| Formula | Symmetry | Case | Functional | Remark | Result |
|---|---|---|---|---|---|
| amorphous Si3N4 with NH2 and NH surface densities of 4.3 and 4.3 nm⁻², respectively | - | O atom (bonded to O, and to Si of the surface) of intact adsorbed O3, surface coverage 0.86 nm⁻² | r2SCAN ΔSCF on r2SCAN+rVV10 geometries | not checked against measurements; one small patch, and a learned potential made the glass; the surface is metastable, as it has a lower form; at best metastable, as a reacted form is lower; less sure, as electrons probably drifted into a level that the hole pulls down | core-level O 1s binding-energy shift (relative to O bonded to O in gaseous O3) -5.19 eV; final-state (screening) part of the O 1s shift (relative to O bonded to O in gaseous O3) -2.19 eV |
| indium zinc oxide (amorphous, 1 In per 5 Zn) | - | In atom (neighbours O at 2.11, 2.13, 2.19 and 2.19 Å; nearest metal Zn at 3.05 Å; 1.94 Å from the defect) with the most spin in its sphere at an O vacancy (charge +1; the missing O was bonded to 3 In; nearest metals In at 1.9 Å, In at 2.2 Å, In at 2.9 Å, Zn at 3.1 Å and Zn at 3.2 Å) | r2SCAN | a learned potential made the glass; it may ionize in a larger cell; this form is never the stable one in HSE06 | net s spin on the atom (in its PAW sphere) 0.059 electrons; net p spin on the atom (in its PAW sphere) 0.042 electrons; net d spin on the atom (in its PAW sphere) 0.012 electrons |
| gaseous SnCl3(OSiH3)⁻ | - | doublet, anion of: trichloro(siloxo)tin | ωB97X-D3(BJ) | - | Hirshfeld charge on the Sn atom 0.42 e; least positive Hirshfeld charge on one Cl atom -0.35 e; most positive Hirshfeld charge on one Cl atom -0.30 e; Hirshfeld charge on the siloxo ligand -0.43 e; Hirshfeld spin population on the Sn atom 0.45; lowest Hirshfeld spin population on one Cl atom 0.09 |
| Cu_Ta substitutional defect in amorphous Ru50Ta50 | - | mean value over the sites sampled | RPBE on r2SCAN geometries | not checked against measurements; a learned potential made the glass; only 2 sites gave a value | substitution energy (against bulk Cu and bulk Ta) 0.89 eV |
| gas-phase reaction Al(C2H5)2Cl → AlH(C2H5)Cl + C2H4 | - | - | transition-state theory on ωB97M-V//PBE0-D3(BJ) with Lindemann falloff | this method missed its lab check on main-group rates | log10 of the rate constant in s⁻¹ (300 °C, in 100 Pa of N2) -0.1 |
| hydroxylated m-HfO2(-111) slab with 2.3 singly coordinated and 2.3 bridge-bonded OH groups per nm² of surface | - | C atom (bonded to 3 H and N; one of 2 alike) of intact adsorbed 1,3-dimethylimidazol-2-ylidene, surface coverage 0.76 nm⁻² | r2SCAN ΔSCF on r2SCAN+rVV10 geometries | not checked against measurements | core-level C 1s binding-energy shift (relative to C bonded to 3 H and N in gaseous IMe) -0.29 eV; initial-state part of the C 1s shift (relative to C bonded to 3 H and N in gaseous IMe) 0.96 eV; final-state (screening) part of the C 1s shift (relative to C bonded to 3 H and N in gaseous IMe) -1.25 eV |
| CH3CH(CH3)NH2* on Ni/Si-terminated NiSi(111) | - | - | RPBE//rev-vdW-DF2 | the same calculation in rev-vdW-DF2 missed its lab check on binding energies | harmonic free energy of adsorption at 10 Pa (200 °C) 0.53 eV; harmonic free energy of adsorption at 10 Pa (300 °C) 0.79 eV; harmonic free energy of adsorption at 10 Pa (400 °C) 1.04 eV |
| the reaction SiH4* → SiH3* + H* on Ru(0001) precovered with 11.8 Si per nm² | - | 1.02 nm² cell | harmonic transition-state theory on optB88-vdW//rev-vdW-DF2 | the same calculation in rev-vdW-DF2 missed its lab check on clean surfaces' barriers; an adsorbed state may be short-lived; the layer has a lower arrangement that the search missed | log10 of the forward rate constant in s⁻¹ (200 °C) 8.8; log10 of the forward rate constant in s⁻¹ (300 °C) 9.3; log10 of the forward rate constant in s⁻¹ (400 °C) 9.6 |
| indium gallium oxide (amorphous, 3 In per 1 Ga) | - | O atom (bonded to 4 In; 3.44 Å from the defect) at an O vacancy (charge 0; the missing O was bonded to 3 In; nearest metals In at 1.8 Å, In at 2.2 Å, In at 2.3 Å, In at 2.8 Å and Ga at 3.8 Å) | HSE06 on r2SCAN geometries | such values missed their lab check; a learned potential made the glass | quadrupole coupling C_Q of ¹⁷O 3.67 MHz |
| additional molybdenum atom in the amorphous TiO2 matrix | - | q = +3, E_F = E_g/2 above the VBM, average of the lowest-energy sites of all cells | r2SCAN+rVV10 on r2SCAN geometries | not checked against measurements; a learned potential made the glass | solution energy (against bulk Mo) -3.08 eV; solution energy (against a free Mo atom) -9.06 eV |
| Zn(C2H5)2 + HN(CH3)2 → Zn(N(CH3)2)(C2H5) + C2H6 (protonolysis, gas phase) | - | - | PW6B95-D3(BJ)//ωB97X-D3(BJ) | the same calculation in ωB97M-V missed its lab check on activation energies | activation enthalpy at 298 K (from separated reactants, singlet path) 92.6 kJ/mol |
| gas-phase DEA pathway of ZnCl2(CO) with ZnCl2⁻ as the ionic fragment and CO as the neutral fragment | - | - | r2SCAN-D4//ωB97X-D3(BJ) | not checked against measurements | thermochemical threshold energy at 0 K -1.01 eV |
| substitutional N at the O site in amorphous InGaZnO4 quenched at 270 K/ps | - | - | r2SCAN | a learned potential made the glass; not checked against measurements, and a related check on crystals missed; a single hole may be bound too weakly | standard deviation over sites of the effective correlation energy U 0.49 eV |
| gas-phase dissociative electron attachment e⁻ + SiEtF2 → SiF2⁻ + C2H5 | - | - | B2GP-PLYP-D3(BJ)//ωB97X-D3(BJ) | not checked against measurements | thermochemical threshold energy at 0 K 1.36 eV |
| amorphous AlN | - | one Ne atom, at one cell's bottleneck, in a ring of 4 Al and 4 N atoms, centred 1.66 Å from the nearest atom of the undisturbed glass, closest contact Ne to Al 2.02 Å, at the transition state | r2SCAN+rVV10 | a learned potential made the glass; bonds of the glass change | harmonic wavenumber of the guest with the glass held still (highest mode) 460 cm-1; harmonic wavenumber of the guest with the glass held still (2nd highest mode) 370 cm-1 |
| gas-phase reaction Ga(NEtMe)3 → GaH(NEtMe)2 + MeN=CHMe | - | - | transition-state theory on r2SCAN-D4//PBE0-D3(BJ) | not checked against measurements | log10 of the high-pressure rate constant in s⁻¹ (200 °C) -3.5; log10 of the high-pressure rate constant in s⁻¹ (300 °C) -0.6; log10 of the high-pressure rate constant in s⁻¹ (400 °C) 1.4 |
| wurtzite GaN with Zn on 6.25% of the cation sites and compensating vacancies on 2.08% of the N sites | - | stress-free, one quasi-random Ga45Zn3N47 cell, single domain | HSE06 | not checked against measurements | elastic constant C11 338 GPa; elastic constant C12 128 GPa; elastic constant C13 93 GPa; elastic constant C33 372 GPa; elastic constant C44 91 GPa |
| isolated neutral Ag–In atom pair | - | ΔE = E_pair − ΣE_atom, lowest electronic state identified | scalar-relativistic r2SCAN | not checked against measurements | interaction energy (0.8 Å apart) 639.5 eV; interaction energy (0.9 Å apart) 402.5 eV; interaction energy (1 Å apart) 259.9 eV; interaction energy (1.1 Å apart) 170.0 eV; interaction energy (1.2 Å apart) 111.6 eV; interaction energy (1.3 Å apart) 72.59 eV |
| Mg_Ta defect 3.3 Å beneath the Si-terminated (10-12) surface of TaSi2 | - | - | rev-vdW-DF2 | this method missed its lab check on pure metals | substitution energy (Mg taken from solid Mg, Ta returned to solid Ta) 2.38 eV; segregation energy (from the like site 4.2 Å deep, negative if this site is favored) -0.37 eV |
| zinc blende Si0.5Ge0.5 | F-43m | O_{i}-H_{i} complex, alloy with ordered site occupancies, energetically preferred defect structure taken separately for each charge | HSE06 | not checked against measurements | lowest principal value of the elastic dipole (positive if it expands the crystal) (charge +1, Fermi level at the valence band top) 3.9 eV; middle principal value of the elastic dipole (positive if it expands the crystal) (charge +1, Fermi level at the valence band top) 4.9 eV; highest principal value of the elastic dipole (positive if it expands the crystal) (charge +1, Fermi level at the valence band top) 17.7 eV |
| CH2NH* dissociation into CHNH* and H* on the Si-terminated C49-TiSi2(021) surface (a < c < b) | - | - | rev-vdW-DF2 | not checked against measurements; the surface itself rearranges | reaction energy (each species adsorbed separately) 0.11 eV |
| P at the coincidence interface of Mo(110) with O-terminated α-quartz SiO2(0001) | - | substituting on the most compressed Mo site, one solute atom per 1.19 nm², matched at 17:6 surface cells, rotated by 4.7°, SiO2 strained by -0.9% and -4.3% | r2SCAN | not checked against measurements; an idealized interface, with no sites tried inside the SiO2; the partner has distorted | segregation energy from a substitutional site in bulk Mo (negative if bound) -1.32 eV |
| HCl-adsorbed hydroxylated bixbyite In2O3 (111) surface, 3.4 bridging OH groups/nm² | - | 0.56 intact molecules per nm² | r2SCAN+rVV10 | at best metastable, as a reacted form is lower in r2SCAN+rVV10 | net Bader charge on the adsorbate -0.01 e; vacuum level shift on adsorption -0.19 eV |
| yttrium palladium silicide YPd2Si2 | I4/mmm | after r2SCAN structural relaxation | HSE06 | - | product ρλ of resistivity and mean free path (constant mean free path, along a) 15.1 ×10⁻¹⁶ Ω m²; product ρλ of resistivity and mean free path (constant mean free path, along c) 7.61 ×10⁻¹⁶ Ω m²; product ρλ of resistivity and mean free path (constant mean free path, from the conductivity's mean over directions) 11.4 ×10⁻¹⁶ Ω m² |